Calculated properties

formula, symmetry, measured, method, E_form [eV atom⁻¹]
CeIr3, P6_3/mmc, -, DFT-r2SCAN, -0.7
Sr3Au4Si2, C2/m, -, DFT-r2SCAN, -0.7
SrY6OsBr12, R-3, -, r2SCAN+rVV10, -1.9
Hf2Rh3Al, P-3m1, -, DFT-r2SCAN, -1.0
La2Rh4Ga3Ge, P-4m2, -, DFT-r2SCAN, -0.9
RbNaPaBr6, P-31c, -, r2SCAN+rVV10, -1.8
Rb2KEuI6, C2/m, -, r2SCAN+rVV10, -1.6
MgAl2O4, Pnma, "MgAl2O4 (Fd-3m): formation enthalpy = -2299.1 kJ/mol (298.15 K, oxide melt solution calorimetry)", DFT-r2SCAN, -3.2